First-principles data

α-cristobalite SiO2(101) with 4.9 single silanols per nm², etch step (*O)3Si(NH2) + HCl(g) → (*O)2SiCl(NH2) + *OH (HCl breaking the Si-O back bond), 1.63 nm² cell / r2SCAN+rVV10 (remark: this method missed its lab check on barriers; a higher saddle may lie on the way; a proton is already shared or passed in the adsorbed state) / activation barrier (from the adsorbed state) 1.94 eV / overall barrier (largest rise from any state to a later one) 1.94 eV